Computed values

Q: What does PBEsol give for the (010) surface plane of indium titanium fluoride In2TiF6 (C2/m, #12) (15.0 Å slab)?
A: The electron affinity (EA) is 4.60 eV.

Task: estimate the rVV10 result for an ultrathin sheet of Bi1 Sb3 Se4 Te2 (Cm, #8) (2 layers thick).
Answer: electron affinity (EA) 5.03 eV

Task: estimate the PBEsol result for the (110) surface of Mg2Si3O8 (C2/m) (14.2 Å film).
Answer: electron affinity (EA) 2.87 eV

Task: estimate the HLE17 result for an ultrathin sheet of In1 S1 Sb1 Se2 (P3m1, #156) (thickness 1 layer) (remark: doubtful).
Answer: electron affinity (EA) 5.55 eV

Q: What does BEEF-vdW give for the (001) surface of Li3Ba2TaN4 (C2/c) (9.6 Å film)?
A: The electron affinity (EA) is 1.73 eV.

Task: estimate the HSE03 result for the (10-11) surface plane of hafnium(IV) nitride (Hf3N4) (R-3m, #166) (14.6 Å slab).
Answer: electron affinity (EA) 4.04 eV

Q: What does r2SCAN give for the (001) surface plane of calcium chromium nitride Ca3CrN3 (Cmcm, #63) (7.5 Å slab)?
A: The electron affinity (EA) is 2.68 eV.

Task: estimate the HSE06 result for a Br2 H1 Tl1(100) slab (I4/mcm, #140) (7.3 Å slab).
Answer: electron affinity (EA) 2.77 eV

Q: What does r2SCAN+D3(BJ) give for an ultrathin sheet of cadmium aluminum chloride CdAlCl4 (P-1, #2) (thickness 1 layer)?
A: The electron affinity (EA) is 3.09 eV.

Q: What does r2SCAN give for the (100) surface plane of yttrium scandium indium nitride Y2ScInN4 (Pmm2, #25) (11.9 Å slab)?
A: The electron affinity (EA) is 2.12 eV.

Task: estimate the HISS+SOC result for a Cs1 H1 O1(100) slab (Pnma, #62) (4.4 Å slab).
Answer: electron affinity (EA) 0.65 eV

Q: What does r2SCAN give for a (11-20) slab of francium lutetium sulfide FrLuS2 (roughly 8 angstroms thick, using the ordered phase's crystallographic axes, outermost francium atoms replaced by rubidium)?
A: The electron affinity (EA) is 1.74 eV.

Q: What does PBEsol give for the (001) surface plane of potassium gallium hydride KGaH2 (Cmcm, #63) (13.5 Å slab)?
A: The electron affinity (EA) is 2.56 eV.

Task: estimate the r2SCAN result for a (11-20) slab of As1 Sb1 Y2 (roughly 8 angstroms thick, using the ordered phase's crystallographic axes).
Answer: electron affinity (EA) 3.87 eV

Task: estimate the r2SCAN+D3(BJ) result for a sheet of SbS2 (C2/m) (1 layer).
Answer: electron affinity (EA) 3.32 eV

Task: estimate the r2SCAN+SOC result for the (010) surface plane of calcium tin selenide Ca2SnSe4 (Pbam, #55) (11.7 Å slab).
Answer: electron affinity (EA) 4.44 eV

Q: What does HISS give for an Al1 Ga1 P1 Sb1(010) slab (Cm, #8) (4.1 Å slab)?
A: The electron affinity (EA) is 3.54 eV.

Q: What does r2SCAN give for the (100) surface plane of potassium lithium fluoride KLi2F3 (I4/mmm, #139) (3.8 Å slab)?
A: The electron affinity (EA) is 0.69 eV.

Q: What does HSE06 give for the (100) surface plane of magnesium zinc oxide Mg2ZnO3 (P4/nmm, #129) (9.0 Å slab)?
A: The electron affinity (EA) is 2.90 eV.

Task: estimate the HSE06 result for the (100) surface of CsSrCl3 (P4/mbm) (3.9 Å film).
Answer: electron affinity (EA) 1.86 eV

Q: What does rVV10 give for an ultrathin sheet of hafnium zirconium tin sulfide Hf2ZrSn2S10 (Cm, #8) (2 layers thick)?
A: The electron affinity (EA) is 6.03 eV.

Q: What does PBEsol+D3 give for the (11-20) surface of Rb4SSe (R-3m) (11.0 Å film)?
A: The electron affinity (EA) is 1.82 eV.

Task: estimate the optB88-vdW result for a Cl1 H2 Lu1 O2(010) slab (P21/m, #11) (5.2 Å slab).
Answer: electron affinity (EA) 3.11 eV

Task: estimate the r2SCAN result for the (11-20) surface plane of sodium lithium beryllium arsenide NaLiBe2As2 (P-3m1, #164) (3.8 Å slab).
Answer: electron affinity (EA) 2.20 eV